Computed values

formula & space group & case & functional & remark & result \\
\hline
Li5CuO4 & C2/m & -0.5% biaxial strain in the (100) plane & MACE-MPA-0 (machine-learned potential) & - & ΔE vs. the undeformed cell 0.234 meV/atom; mean in-plane stress σ_∥ (positive = tensile) -0.744 GPa \\
Cd4HgSeTe4 & I-4, no. 82 & +2.4% uniaxial strain parallel to [110] & PBEsol & - & ΔE vs. the undeformed cell 1.934 meV/atom; applied uniaxial stress (σ > 0 for tension) 0.799 GPa \\
zinc-blende boron phosphide & F-43m, no. 216 & -3% (110) biaxial strain, out-of-plane dimension fixed & GFN1-xTB (tight binding) & - & ΔE vs. the undeformed cell 30.40 meV/atom; mean in-plane stress σ_∥ (positive = tensile) -14.47 GPa \\
BiSbTe5 & Cm, no. 8 & -3% uniaxial strain parallel to [010] & LDA & - & ΔE vs. the undeformed cell 4.459 meV/atom; applied uniaxial stress (σ > 0 for tension) -1.404 GPa \\
tellurium (Te) & P3_121, no. 152 & sheared by +3% between the [0001] and [1-100] axes & vdW-DF3-opt1 & doubtful: it relaxed to a cell whose proportions differ from the given one's by over 8% & ΔE vs. the undeformed cell 4.378 meV/atom; τ_shear 1.462 GPa \\
KAlSiO4 & I-4, no. 82 & +3.6% (110) biaxial strain, out-of-plane dimension fixed & MACE-MPA-0 (machine-learned potential) & - & ΔE vs. the undeformed cell 15.90 meV/atom; mean in-plane stress σ_∥ (positive = tensile) 4.203 GPa \\
Cs3TeO4F & P-43m, no. 215 & (111) biaxial strain, ε = -1.5% & SevenNet-l3i5+D3(BJ) (machine-learned potential) & - & ΔE vs. the undeformed cell 1.665 meV/atom; mean in-plane stress σ_∥ (positive = tensile) -0.691 GPa \\
CdHOBr & P6_3mc, no. 186 & (0001) biaxial strain, ε = +3% & r²SCAN & - & ΔE vs. the undeformed cell 8.655 meV/atom; mean in-plane stress σ_∥ (positive = tensile) 2.716 GPa \\
2H-molybdenum ditelluride & - & -0.5% uniaxial strain parallel to [1-100] & r²SCAN+rVV10 & - & ΔE vs. the undeformed cell 0.245 meV/atom; applied uniaxial stress (σ > 0 for tension) -0.607 GPa \\
Ga3Al2P3Sb2 & Imm2, no. 44 & (001) biaxial strain, ε = -3% & PET-OMat-S (machine-learned potential) & - & ΔE vs. the undeformed cell 14.12 meV/atom; mean in-plane stress σ_∥ (positive = tensile) -3.264 GPa \\
NiAlGe & F-43m, no. 216 & +0.8% uniaxial strain parallel to [110] & SevenNet-l3i5 (machine-learned potential) & - & ΔE vs. the undeformed cell 0.251 meV/atom; applied uniaxial stress (σ > 0 for tension) 0.682 GPa \\
BaSr2CaSe4 & P2/m, no. 10 & -3% strain along the [100] axis, no transverse cell relaxation & PET-OMAD-S+D3(BJ) (machine-learned potential) & - & ΔE vs. the undeformed cell 7.232 meV/atom; applied uniaxial stress (σ > 0 for tension) -2.742 GPa \\
FeB-type titanium monosilicide & - & (001) biaxial strain, ε = +1% & SevenNet-l3i5 (machine-learned potential) & - & ΔE vs. the undeformed cell 2.657 meV/atom; mean in-plane stress σ_∥ (positive = tensile) 2.815 GPa \\
O1-nickel dioxide & P-3m1, no. 164 & +1.6% strain along the [1-100] axis, no transverse cell relaxation & LDA & doubtful: it relaxed to a cell whose proportions differ from the given one's by over 8% & ΔE vs. the undeformed cell 2.825 meV/atom; applied uniaxial stress (σ > 0 for tension) 6.029 GPa \\
KRhSe2 & R3m, no. 160 & (0001) biaxial strain, ε = +3% & PBEsol & - & ΔE vs. the undeformed cell 15.51 meV/atom; mean in-plane stress σ_∥ (positive = tensile) 3.581 GPa \\
ScGaN2 & R-3m & -1% uniaxial strain along [0001] & WC & - & ΔE vs. the undeformed cell 1.249 meV/atom; applied uniaxial stress (σ > 0 for tension) -3.859 GPa \\